## Cd3Hg3S4Te2 (P3m1), I substituting for Te (site 1 of 2), 1 in 6
r2SCAN+D4 results
calculated gap between filled and empty levels: 0.000 eV

## Ga7P3As2Sb2 (Cm, No. 8), neutral P vacancy (V_P) (site 3 of 3), calculated in a cell of 42 atoms
HSE results
calculated gap between filled and empty levels: 0.000 eV

## Hf2ZrS2Se4 (P3m1, No. 156), Mo atom occupying a Zr lattice site (Mo_Zr), on 1 of 4 sublattice sites
r2SCAN+rVV10 results
calculated gap between filled and empty levels: 0.000 eV

## TaP (I4_1md, No. 109), Zr atom occupying a Ta lattice site (Zr_Ta), on 1 of 18 sublattice sites
GGA-PBEsol results
calculated gap between filled and empty levels: 0.000 eV

## Cd8SeTe7 (P3m1), Bi substituting for Te (site 1 of 7), 1 in 21
LDA results
remark: doubtful: the moment doesn't fit the electron count, so bands are partly filled on this k-mesh
calculated gap between filled and empty levels: 0.000 eV

## SrCaZn2As3 (P-1, No. 2), neutral Zn-on-As antisite (Zn_As) (7-fold site), calculated in a cell of 28 atoms
HSE results
calculated gap between filled and empty levels: 0.000 eV

## NpB6 (P4/mmm, No. 123), neutral B vacancy (V_B) (site 1 of 2), calculated in a cell of 28 atoms
r²SCAN results
calculated gap between filled and empty levels: 0.000 eV

## Rb2PbO3 (Pnma, No. 62), In atom occupying a Pb lattice site (In_Pb), on 1 of 4 sublattice sites
r2SCAN+rVV10 results
calculated gap between filled and empty levels: 0.087 eV

## stannite Cu2HgGeTe4, Tl atom occupying a Hg lattice site (Tl_Hg), on 1 of 4 sublattice sites
rev-vdW-DF2 results
calculated gap between filled and empty levels: 0.000 eV

## AgNCO (R-3), Co substituting for Ag, 8.33% Co
GGA-PBEsol results
calculated gap between filled and empty levels: 0.705 eV

## Pb3SnSe4 (Pmn21), neutral Pb-on-Se antisite (site 3 of 3), 32-atom cell
GGA-PBEsol results
calculated gap between filled and empty levels: 0.000 eV

## BaCrSeO6 (C2, No. 5), neutral O vacancy (V_O) (site 3 of 3), calculated in a cell of 27 atoms
GGA-PBEsol results
calculated gap between filled and empty levels: 0.171 eV

## Cd3Sn3WO12 (R3, No. 146), neutral Sn vacancy (V_Sn), calculated in a cell of 38 atoms
HSE results
calculated gap between filled and empty levels: 1.592 eV
net spin moment of the cell: 2 μB
largest spin moment on one atom: 0.810 μB

## ReSTe (I-4m2), Ce substituting for Re, 1 in 8
GGA-PBEsol results
calculated gap between filled and empty levels: 0.000 eV

## MgCdZn6O8 (Pm, No. 6), neutral Cd self-interstitial (Cd_i), calculated in a cell of 32 atoms
DD-r2SCANH results
calculated gap between filled and empty levels: 1.530 eV

## Bi4Ta2O11 (P-1, No. 2), P atom occupying an O lattice site (P_O) (site 4 of 11), on 1 of 22 sublattice sites
GGA-PBEsol results
calculated gap between filled and empty levels: 0.413 eV

## alpha-MoO3 (Pnma, No. 62), As atom occupying a Mo lattice site (As_Mo), 25% As doping
LDA results
calculated gap between filled and empty levels: 0.000 eV

## ZrTe, neutral Te vacancy (V_Te) in a sheet, calculated in a cell of 36 atoms
r2SCAN+D3(BJ)-ATM results
calculated gap between filled and empty levels: 0.000 eV

## CdSnAsSb (Cc, No. 9), Ag atom occupying a Cd lattice site (Ag_Cd), on 1 of 8 sublattice sites
TM results
calculated gap between filled and empty levels: 0.000 eV

## BeGePAs (I2_12_12_1, No. 24), neutral Be-on-As antisite (Be_As), calculated in a cell of 64 atoms
r2SCAN+D3(BJ)-ATM results
calculated gap between filled and empty levels: 0.143 eV

## CoPSe (P21/c), Si substituting for P, 1 in 8
LDA results
calculated gap between filled and empty levels: 0.000 eV

## BaAgBi (P6_3/mmc, No. 194), Sb atom occupying a Bi lattice site (Sb_Bi), on 1 of 8 sublattice sites
PBEsol+D3 results
calculated gap between filled and empty levels: 0.000 eV

## Mg2CoWO6 (R3), neutral O vacancy (site 1 of 2), 40-atom cell
GGA-PBEsol results
calculated gap between filled and empty levels: 0.000 eV

## Ba3CaRu2O9 (P6_3/mmc, No. 194)
GGA-PBEsol results
remark: not the ground state
calculated gap between filled and empty levels: 0.152 eV

## In4NAs3 (P21), Sn substituting for In (site 2 of 4), 1 in 16
r2SCAN+rVV10 results
calculated gap between filled and empty levels: 0.000 eV

## TlSe-type InGaTe2 (I4/mcm), C substituting for Ga, 1 in 8
r2SCAN+rVV10 results
calculated gap between filled and empty levels: 0.000 eV

## In3Ga3AlSb7 (Cm, No. 8), neutral In-on-Ga antisite (In_Ga) (site 2 of 3), calculated in a cell of 42 atoms
LDA results
calculated gap between filled and empty levels: 0.000 eV

## SnGeSi10 (Pmm2, No. 25), Pb atom occupying a Si lattice site (Pb_Si) (site 8 of 10), on 1 of 20 sublattice sites
HSE results
calculated gap between filled and empty levels: 0.141 eV

## In6N2P3As (P3m1, No. 156), C atom occupying a N lattice site (C_N) (site 2 of 2), on 1 of 8 sublattice sites
r²SCAN results
remark: doubtful: the moment doesn't fit the electron count, so bands are partly filled on this k-mesh
calculated gap between filled and empty levels: 0.000 eV

## Cs2VF4 (I4/mmm), O substituting for F (next to 1 V), 1 in 20
HSE results
remark: not the ground state
calculated gap between filled and empty levels: 2.514 eV
net spin moment of the cell: 14 μB
largest spin moment on one atom: 2.706 μB

## AgCdAlTe3 (Cm, No. 8), Sn atom occupying an Al lattice site (Sn_Al), on 1 of 6 sublattice sites
HSE results
remark: doubtful: a missing or small moment may come from starting with too little spin, or none
calculated gap between filled and empty levels: 0.000 eV

## Cu4Zn2Sn2CSe7 (P1, No. 1), dopants close together
r²SCAN results
calculated gap between filled and empty levels: 0.000 eV